Computed values

amorphous Al2O3 on an amorphous SiO2 substrate, O atom (bonded to 3 Al at 1.77 to 1.86 Å; 2.4 Å from the defect's centre; 2.9 Å into the amorphous Al2O3 from the interface) at an O vacancy (charge -2; 5.2 Å into the amorphous Al2O3 from the interface) in a stack / HSE06 (remark: one small model of the interface) / ground-state O partial charge from intrinsic atomic orbitals: -0.89 e